## hafnium palladium phosphide Hf5Pd9P7 (space group Amm2)
r²SCAN results
absorption of a small sphere in water (400 to 700 nm): 14 μm²/μm³
absorption of a small sphere in water (700 to 1350 nm): 4.5 μm²/μm³

## silver telluride AgTe3 (space group Im-3m)
r2SCAN+rVV10 results
absorption of a small sphere in water (400 to 700 nm): 37 μm²/μm³
absorption of a small sphere in water (700 to 1350 nm): 1.3 μm²/μm³

## intermetallic Pd5Cu2Al (space group Pbam)
r²SCAN results
absorption of a small sphere in water (400 to 700 nm): 19 μm²/μm³
absorption of a small sphere in water (700 to 1350 nm): 4.4 μm²/μm³

## Y8BTe4S3 (space group R-3m)
r2SCAN+rVV10 results
absorption of a small sphere in water (400 to 700 nm): 20 μm²/μm³
absorption of a small sphere in water (700 to 1350 nm): 10 μm²/μm³